compound & system & functional & remark & result \\
\hline
2H-AlN & substitutional boron impurity at the aluminum site paired with a substitutional carbon impurity at the nitrogen site, charge 0, spin 1/2, about C1 symmetry, nucleus: N with 1 B at 1.66 Å and 3 Al at 1.91 to 1.92 Å, 2.66 Å from the atom with the most spin & PBEsol on HSE06 geometries & - & isotropic ¹⁴N hyperfine coupling a 6.66 MHz; axial ¹⁴N hyperfine coupling b (A∥ = a + 2b) 2.29 MHz; quadrupole coupling eQVzz/h of ¹⁴N 1.49 MHz; net spin on the atom (in its Voronoi cell) 0.043 electrons \\
wurtzite GaN & substitutional potassium impurity at the gallium site, charge +1, spin 3/2, about Cs symmetry, nucleus: N with 4 Ga at 1.94 to 1.95 Å, 2.87 Å from the atom with the most spin, mean of 3 alike & r2SCAN on HSE06 geometries & a state with opposed spins is lower; the ground state is unsure; in a test radical the isotropic part was over 25% off the all-electron value & isotropic ¹⁴N hyperfine coupling a 1.92 MHz; axial ¹⁴N hyperfine coupling b (A∥ = a + 2b) 1.00 MHz \\